DFT (LDA) gives Hf<sub>2</sub>Au<sub>3</sub>Rh [P4mm, tetragonal] a heat of formation of -0.74 eV per atom.
DFT (LDA) gives SrHSI [P6<sub>3</sub>mc, hexagonal] (remark: doubtful: it relaxed to a cell whose proportions differ from the given one's by over 8%) a heat of formation of -1.56 eV per atom.
PET-OMat-S (machine-learned potential) predicts that Zr<sub>3</sub>TaC<sub>2</sub>N<sub>2</sub> [R-3m, rhombohedral] has a heat of formation of -1.34 eV per atom.
DFT (r2SCAN) gives MgZnGeSe<sub>4</sub> [I-4, tetragonal] a heat of formation of -0.77 eV per atom.
hybrid DFT (HSE06) predicts that NaAuTe [P63mc] (remark: doubtful) has a heat of formation of -0.60 eV per atom.
r2SCAN+D3(BJ) gives B<sub>2</sub>Ga<sub>2</sub>Al<sub>3</sub>Sb<sub>7</sub> [R3m, rhombohedral] (remark: doubtful: it includes the strain energy of another functional's geometry) a heat of formation of 0.10 eV per atom.
hybrid DFT (HSE06) predicts that Ti6AgSn [P-6m2] (remark: doubtful: it includes the strain energy of another functional's geometry) has a heat of formation of -0.07 eV per atom.
DFT (r2SCAN) predicts that CdIn2O4 [P-42m] has a heat of formation of -1.38 eV per atom.
DFT-PBEsol predicts that Al<sub>4</sub>GaNAs<sub>4</sub> [I-4, tetragonal] has a heat of formation of -0.52 eV per atom.
PET-OMat-S (machine-learned potential) predicts that HfTaNb7 [Cm] has a heat of formation of 0.03 eV per atom.
hybrid DFT (HSE06) predicts that Cd<sub>2</sub>Sn<sub>2</sub>PAs<sub>3</sub> [C2, monoclinic] has a heat of formation of -0.19 eV per atom.
DFT-PBEsol predicts that Ag<sub>4</sub>SiGeSe<sub>6</sub> [Cm, monoclinic] has a heat of formation of -0.17 eV per atom.